Simulation summary

Within r²SCAN+rVV10, ordered Ta0.25Nb0.75As [C2] (remark: doubtful: it includes the strain energy of another functional's geometry) is found to have a mixing energy relative to TaAs and NbAs in the I41md structure of -0.830 meV atom⁻¹.

Within B3LYP, ordered Ta0.5Nb0.5As [Pc] is found to have a mixing energy relative to TaAs and NbAs in the I41md structure of -2.104 meV atom⁻¹.